Au₃Bi₂Ga₂ (space group C2/m) by r²SCAN -> unscreened free-carrier plasma energy ħω_p 4.78 eV, minimum unscreened ħω_p over polarizations 4.01 eV, lowest bulk plasmon energy 12.02 eV, LSPR quality factor −ε′/ε″ (λ = 633 nm) 0.45, solar absorptance of an opaque sample 33 %, VLT (10 nm film) 20 %
BaGaInSr (space group Amm2) by r²SCAN -> unscreened free-carrier plasma energy ħω_p 2.82 eV, minimum unscreened ħω_p over polarizations 1.08 eV, lowest bulk plasmon energy 9.96 eV, solar absorptance of an opaque sample 47 %, VLT (10 nm film) 32 %, hyperbolic bandwidth 0.16 eV